Computed values

formula  system  method  remark  result
fluorinated monoclinic HfO2(-111), with 18.3 F per nm²  one impact of a neutral 25 eV H atom, incident along the normal, on a line that passes 1.14 Å from F 1.0 Å above the top and 1.30 Å from Hf 0.5 Å below the top, slab at 0 K  r2SCAN molecular dynamics  the slab is thin for this impact; one trajectory, not a mean  kinetic energy of the atoms that stay (at the run's end, after 105 fs) 1.33 eV; gain in potential energy (at the run's end, after 105 fs) 1.43 eV; energy carried off by the damping that stands for the surrounding solid (at the run's end, after 105 fs) 1.43 eV
bare Ir(111)  reaction SiMe3(NMe2) → SiMe3* + NMe2* (SiMe3(NMe2) = (dimethylamino)trimethylsilane), 1.02 nm² cell  RPBE//r2SCAN+rVV10  not checked against measurements; a structure isn't fully relaxed  reaction energy (from the separated reactants to the adsorbed products, with the surface annealed) 0.52 eV
amorphous SiO<sub>2</sub> with a surface OH density of 4.1 nm⁻²  In atom (in CH3In; bonded to C, and to 2 O of the surface) of the adsorbed product of the step O-H* + O-InMe2* → (O)2InMe* + CH4 (earlier: InMe3 binds at O-H and loses Me as CH4), θ = 0.69 nm⁻²  r2SCAN on r2SCAN+rVV10 geometries  one small patch, and a learned potential made the glass; the surface is metastable, as it has a lower form; the product may have lower forms  Bader charge of In (ground state) 1.60 e; Bader charge of In (with the core hole, counting its charge) 2.02 e; adsorbate's gain of Bader electrons with the core hole (which overstates the charge transfer) 0.32
reaction Co(CH<sub>2</sub>CHCH<sub>2</sub>)* + H* → Co* + CH<sub>3</sub>CHCH<sub>2</sub>* on Al/Co-terminated CoAl(110)  -  optB88-vdW//rev-vdW-DF2  this method puts whole depositions too far uphill; the program warned about an electronic state  reaction energy (each species adsorbed separately) 0.25 eV
one iron atom on an unsupported, defect-free hexagonal bilayer of SiO<sub>2</sub>  -  r2SCAN+rVV10  not checked against measurements  barrier to pass through the sheet from where it lands 0.41 eV
clean TiN(100) surface  surface Ti atom (bonded to 5 N, and to I of the adsorbate; level with the adsorbate-free surface's top heavy atom; one of 2 alike) beside intact adsorbed SiH2I2, θ = 0.86 nm⁻²  r2SCAN+rVV10  partly dissociated, with a bond stretched by over 18%  shortest bond length Ti-N 2.11 Å; longest bond length Ti-N 2.13 Å; bond length Ti-I (to the adsorbate) 2.85 Å
amorphous Al<sub>2</sub>O<sub>3</sub> on an amorphous In<sub>3</sub>GaZn<sub>2</sub>O<sub>8</sub> substrate  In atom (bonded to 6 O at 2.11 to 2.31 Å; 1.1 Å into the amorphous In3GaZn2O8 from the interface) in a stack  HSE06 hybrid DFT  one small model of the interface  intrinsic-atomic-orbital (IAO) charge of In (ground state) 1.23 e
reaction HF* → F* + H* on N-terminated ε-TaN(10-11)  -  RPBE//rev-vdW-DF2  no saddle, as the path falls straight to the products; a reactant or product has no intact minimum  energy of the proposed path's top relative to the gas-phase reactant -0.40 eV
Re on W's site beside O on Se's site in free-standing monolayer 2H-WSe2  -  r2SCAN+rVV10  not checked against measurements  formation energy when neutral (from hcp Re, O2 gas, bcc W and solid Se) -0.06 eV
rutile magnesium fluoride  Si<sub>i</sub>  HSE06 hybrid DFT  a lower state may be missing; this method missed its lab check  highest stable charge 4 e
gaseous FeCl(CO)3  name: tricarbonylchloroiron  B2GP-PLYP-D3(BJ)//ωB97X-D3(BJ)  not checked against measurements; a ground state's spin is unsure  vertical ionization energy 9.14 eV; adiabatic ionization energy 8.29 eV; vertical electron affinity 0.79 eV
indium gallium oxide (amorphous, 1 In per 1 Ga)  O atom (bonded to 1 In and 2 Ga; 3.59 Å from the defect) at interstitial H (charge -1; as a hydroxyl; nearest metals Ga at 2.4 Å, In at 2.6 Å, Ga at 2.9 Å, Ga at 3.0 Å and Ga at 3.1 Å)  HSE06 on r2SCAN geometries  such values missed their lab check; a learned potential made the glass; metals trap two of the electrons, and in HSE06 such forms are almost never as stable as charge +1; includes a lasting rearrangement of the glass  quadrupole coupling C_Q of ¹⁷O 3.89 MHz